Simulation summary

tetragonal (P42/nmc) HfO2:Gd with Gd at a cation-site fraction of 6.25% and compensating V_O at an O-site fraction of 1.56%, lattice-matched to the polar phase's (001) plane under +3% biaxial strain, own minimum-energy orientation, cation disorder from a single Hf30Gd2O63 SQS by r²SCAN+rVV10 (remark: this method missed its lab check; the tetragonal cell is distorted, and is tetragonal only on average) → energy referenced to the polar Pca21 film -3.8 meV per formula unit
Zn4SeS3 (#215), As_i, ordered phase of the alloy by HSE06 (remark: a lower state may be missing; the guest may have taken a host atom's site; this method missed its lab check) → most positive stable charge 3 e
OH/4H-SiC(0001) (1 ML, Si on-top sites), band of the bend of OH bonded to Si (mixed with the symmetric N-C stretch of CH3 bonded to N; the 3rd highest in wavenumber of 4 such; one mode per cell) at the reacting site after the step O-H* + Hf(NMe2)4 → O-Hf(NMe2)3* + HNMe2, cell area 1.0 nm² by rev-vdW-DF2 (remark: not checked against measurements; an idealized termination; the product may have lower forms) → IR band intensity per simulation cell (electric field along the surface normal) 48 km/mol
the product complex of the gas-phase protolysis Al(CH3CH(CH3)O)(CH3)2 + CH3CH2OH → Al(CH3CH2O)(CH3)2 + CH3CH(CH3)OH, singlet by PBE0-D3(BJ)//ωB97X-D3(BJ) (remark: not checked against measurements) → ΔH(298 K) relative to separated reactants -87.0 kJ mol⁻¹
antipolar orthorhombic (Pbca) ZrO2 with N on 3.12% of the anion sites and compensating vacancies on 1.56% of the O sites, clamped to the polar phase's (111) plane at 0% biaxial strain, in its own lowest orientation, Zr32O61N2 cell by HSE06 on r²SCAN+rVV10 geometries (remark: not checked against measurements) → energy referenced to the polar Pca21 film -5.0 meV per formula unit
bare, unpassivated (-111) surface of the monoclinic polymorph of ZrO2, surface O atom (bonded to 3 Zr, and to W of the adsorbate; 0.3 Å below the adsorbate-free surface's top heavy atom) beside intact adsorbed WF6, at a coverage of 0.75/nm² by r²SCAN+rVV10 (remark: at best metastable, as a reacted form is lower) → O-Zr bond length (min) 2.30 Å, d_max(O–Zr) 2.56 Å, r(O_surf–W_ads) 1.86 Å
wurtzite AlN (#186), C_N–Ge_Al, charge -2, atom: Al with 3 N at 1.91 to 1.92 Å and 1 C at 1.92 Å, 1.9 Å from the defect by r2SCAN → ground-state partial charge on aluminum from Bader analysis 2.38 e, Bader charge difference Δq of Al (defective minus pristine crystal) -0.03 e
θ-TaN(0001), with a full layer of NH in the places of the next N, Ta atom (in Cl3Ta; bonded to 3 Cl, and to 3 N of the surface) of the adsorbed product of the step N-TaCl4* + H → N-TaCl3* + HCl (earlier: TaCl5 binds at N-H and loses Cl as HCl), coverage 1.12 per nm² by PBEsol ΔSCF on r²SCAN+rVV10 geometries (remark: its lab check passed, but had no case like this; an idealized termination; the program warned about the relaxation's electronic state; the slab is probably too thin, so it may be 0.4 eV off; the product may have lower forms; less sure for a transition metal in a compound) → Ta 4f7/2 relative binding energy (substrate line set to zero) 0.78 eV
ZrSiO4 (I41/amd), N on O's site next to P on Si's site, in its lowest form at each charge by DD-r²SCAN (remark: not checked against measurements) → P_min (q = 0), lowest principal value of the elastic dipole tensor Pij (P > 0 for expansion) -4.1 eV, P2 (q = 0), elastic dipole tensor eigenvalue with P1 ≤ P2 ≤ P3 (positive for expansion) 0.3 eV, elastic dipole tensor, max. principal value (q = 0, > 0 for expansion) 0.5 eV
MgZnO2 (#26), Cu_i, ordered structure, atoms exchanged with the bulk elements by r²SCAN with HSE06 band edges (remark: a lower state may be missing; not checked against measurements) → formation energy with the Fermi level at midgap 2.13 eV, defect charge state q (EF at midgap) 1 e
vacancy-compensated N-doped tetragonal Hf0.5Zr0.5O2 (P42/nmc), with N on 3.12% of anion sites and vacancies on 1.56% of O sites, lattice-matched to the polar phase's (111) plane under +2% biaxial strain, own minimum-energy orientation, cation disorder from a single Hf16Zr16O61N2 SQS by PBEsol (remark: the same calculation in r2SCAN+rVV10 missed its lab check; the tetragonal cell is distorted, and is tetragonal only on average) → energy referenced to the polar Pca21 film 8.3 meV per formula unit
anatase TiO2 (#141), Al_Ti–F_O, charge +1, spin 1/2, about C1 symmetry, nucleus: O with 1 Al at 1.94 Å and 2 Ti at 2.07 to 2.28 Å, with the most spin by r²SCAN on HSE06 geometries (remark: a lower, rearranged state exists) → eQV_zz/h at the ¹⁷O nucleus -13.5 MHz, spin density integrated over the atom's Voronoi cell 0.829 electrons